Calculations on CsSrF3 (space group I4/mcm) with r2SCAN+rVV10 yield a crystallographic density Dx of 4.39 g/cm³, a ΔE vs. competing phases of 20 meV atom⁻¹ and an E_coh per atom of 4.79 eV atom⁻¹. Calculations on Li2AlCl5 (space group P-1) with r2SCAN+rVV10 yield a crystallographic density Dx of 2.12 g/cm³, a ΔE vs. competing phases of 17 meV atom⁻¹ and an E_coh per atom of 3.68 eV atom⁻¹. Calculations on Ba2CrSe2Br2 (space group I4/mmm) with r2SCAN+rVV10 yield a crystallographic density Dx of 5.01 g/cm³, a ΔE vs. competing phases of 57 meV atom⁻¹ and an E_coh per atom of 4.30 eV atom⁻¹. Calculations on ZrTi3Sb2 (space group P4/mmm) with r2SCAN meta-GGA yield a crystallographic density Dx of 6.66 g/cm³, a ΔE vs. competing phases of 17 meV atom⁻¹, an E_coh per atom of 4.76 eV atom⁻¹ and a D(EF) of 0.49 per eV per atom. Calculations on KAsH2 (space group P2_1/m) with r2SCAN+rVV10 yield a crystallographic density Dx of 2.34 g/cm³, a ΔE vs. competing phases of 3 meV atom⁻¹ and an E_coh per atom of 2.46 eV atom⁻¹. Calculations on Cu2MnAl Heusler alloy (space group Fm-3m) with r2SCAN meta-GGA yield a crystallographic density Dx of 6.74 g/cm³, a ΔE vs. competing phases of -5 meV atom⁻¹, an E_coh per atom of 3.88 eV atom⁻¹ and a D(EF) of 0.30 per eV per atom. In experiments on Cu2MnAl (Fm-3m), the density is 6.6 g/cm³ (β, ordered Heusler, calculated from X-ray structure). With r2SCAN meta-GGA, we obtain for LaB2C4 (space group C2/c) a crystallographic density Dx of 4.10 g/cm³, a ΔE vs. competing phases of 36 meV atom⁻¹, an E_coh per atom of 7.01 eV atom⁻¹ and a D(EF) of 0.23 per eV per atom. With r2SCAN+rVV10, we obtain for CaI2 (space group P-3m1) a crystallographic density Dx of 4.05 g/cm³, a ΔE vs. competing phases of -704 meV atom⁻¹ and an E_coh per atom of 3.56 eV atom⁻¹. Measurements on it find a density of 3.96 g/cm³ (hexagonal) and a cohesive energy of 3.18 eV per atom (heats of formation).